* gas-phase reaction Ti(NiPr2)(OMe)3 → TiH(OMe)3 + iPrN=CMe2: transition-state theory on PBE0-D3(BJ) (remark: not checked against measurements) log10 of the high-pressure rate constant in s⁻¹ (200 °C) -7.4, log10 of the high-pressure rate constant in s⁻¹ (300 °C) -3.8, log10 of the high-pressure rate constant in s⁻¹ (400 °C) -1.3
* the gas-phase ion-pair formation e⁻ + GeCl2(SMe2) → GeCl(SMe2)⁺ + Cl⁻ + e⁻: B2GP-PLYP-D3(BJ)//ωB97X-D3(BJ) (remark: not checked against measurements) thermochemical threshold energy at 0 K 6.73 eV
* HF adsorbate on 4H-SiC(000-1) with a complete C–H termination layer, coverage 1.02 per nm², intact: RPA@PBEsol//r2SCAN+rVV10 (remark: not checked against measurements) adsorption energy (negative if bound) -0.09 eV
* structurally rearranged fluorine-bearing amorphous Al2O3 with 0.9 oxygen atoms per square nanometer each replaced by 2 F, 1.11 nm² cell: r2SCAN+rVV10 (remark: one patch of a glass that a learned potential made) highest occupied level of the slab's upper half (relative to vacuum) -8.79 eV, lowest unoccupied level of the slab's upper half (relative to vacuum) -3.20 eV